substrate-free HfO2 film with a thickness of 6 cation layers, cut parallel to the (010) plane of the polar Pca21 crystal, polar axis along c, each face with 1 × (2 N substituted for 3 O) per 26 Å² surface cell by HSE06 on r2SCAN+rVV10 geometries (remark: this method missed its lab check; the k-mesh can miss a band edge) → ionization energy from the bulk VBM averaged over both surfaces 8.29 eV
unsupported (101) nanosheet comprising 5 cationic layers of t-Hf0.5Zr0.5O2 (P42/nmc), indices based on a 3.6 × 3.6 × 5.2 Å unit cell, layered Hf/Zr ordering, 1 adsorbed H2O per face, 45 Å² surface cell by r2SCAN+rVV10 (remark: not checked against measurements; sensitive to the arrangement of H; the k-mesh can miss a band edge) → E_vac − E_VBM at the surface with the higher E_vac 6.93 eV, IE (lower-E_vac face) 6.89 eV, EEA on the high-vacuum-level side of the film 2.32 eV, lower-vacuum-level-side electron affinity 2.27 eV, calculated electronic band gap (counting any surface states) 4.6 eV
unsupported (110) nanosheet comprising 6 cationic layers of t-ZrO2 (P42/nmc), ε∥ = -3% (biaxial), both faces clean, (hkl) in the 3.6 × 3.6 × 5.2 Å setting by r2SCAN+rVV10 (remark: not checked against measurements; it may have no barrier to the lower form; only metastable; the k-mesh can miss a band edge) → average ionization potential of the two surfaces 7.84 eV, mean of the top- and bottom-surface EAs 3.87 eV, calculated electronic band gap (counting any surface states) 4.0 eV
freestanding (001) film of orthorhombic TiO2 (brookite, space group Pbca) with a thickness of 6 cation layers, 1 adsorbed NH3 per face per 50 Å² surface unit cell, indices based on a 9.2 × 5.4 × 5.1 Å unit cell by one-shot HSE06 on r2SCAN+rVV10 orbitals and geometries (remark: not checked against measurements; sensitive to the arrangement of H; the k-mesh can miss a band edge) → average ionization potential of the two surfaces 6.96 eV